First-principles data

formula & symmetry & case & functional & remark & surface formation energy [J/m²] & expt. \\
\hline
Cu1 Se2 Tl1 & No. 122 & (110)-oriented surface, 6.2 Å film & revPBE & doubtful: it includes the strain energy of another functional's geometry & 0.18 & - \\
ordered CdSe$_{0.5}$Te$_{0.5}$ & No. 160 & (11-20)-oriented surface, 8.9 Å film & DFT (LDA) & - & 0.34 & - \\
β-Ga2O3 & C2/m & (100) surface, 6.0 Å film & DFT-PBEsol & - & 0.56 & - \\
orthorhombic nickel germanide & No. 62 & (001)-oriented surface, 8.8 Å film & DFT-PBEsol & doubtful: it includes the strain energy of another functional's geometry & 1.79 & - \\
Pt1 Sn4 & No. 68 & (001)-oriented surface, 9.6 Å film & DFT-PBE & doubtful: it includes the strain energy of another functional's geometry & 0.59 & - \\
ScAlO3 & R-3 & (11-20) surface, 10.0 Å film & DFT-PBE & doubtful: it includes the strain energy of another functional's geometry & 1.51 & - \\
Pd3 Zn1 & No. 194 & (0001)-oriented surface, 6.8 Å film & PW91 & doubtful: it includes the strain energy of another functional's geometry & 1.21 & - \\
L12 Fe$_3$Ni & No. 221 & (111)-oriented surface, 4.0 Å film & DFT-PBE & doubtful: it includes the strain energy of another functional's geometry & 2.10 & - \\
bcc iron & - & (001)-oriented surface, 8.5 Å film & DFT (LDA) & doubtful: it includes the strain energy of another functional's geometry & 3.52 & Fe (bcc, Im-3m): mean surface energy = 2.1 J/m² \\
lanthanum niobate (LaNbO$_4$) & No. 88 & (001)-oriented surface, 8.8 Å film & DFT-r2SCAN & doubtful: it includes the strain energy of another functional's geometry & 0.81 & - \\
ordered Cd$_{0.75}$Zn$_{0.25}$Se & No. 8 & (010)-oriented surface, 6.3 Å film & DFT-PBEsol & - & 0.32 & - \\
Al1 As1 In1 Sb1 & No. 156 & (11-20)-oriented surface, 19.7 Å film & r2SCAN+D3(BJ)-ATM & - & 0.63 & - \\